At the r²SCAN+U level, FeSrSi4O10 (space group P4/ncc) shows a me* (∥ ab) of 0.52 m₀ and an effective mass of electrons along the crystallographic c axis of 0.61 m₀.